DFT results

Compound, Symmetry, Theory, Calculated energy band gap [eV]
NpCrCsS4, No. 2, HSE06, 1.08